Simulation summary

- F/a-HfO₂ at 6.7 F atoms nm⁻², surface Hf atom (bonded to 5 F and O, and to O of the adsorbate; 1.8 Å below the adsorbate-free surface's top heavy atom) beside intact adsorbed H2O2, adsorbed at an areal density of 0.84/nm²: r2SCAN on r2SCAN+rVV10 geometries (remark: one small patch, and a learned potential made the glass; the surface is metastable, as it has a lower form; a bond of the surface opens) Bader charge on Hf in the ground state 2.75 e, Hf Bader charge (core-hole state, incl. hole charge) 2.95 e